Compound, Symmetry, Theory, avg. distance from Cl to its 9 NNs [Å]
Li₄OBrCl, Cmcm, HSE06, 2.748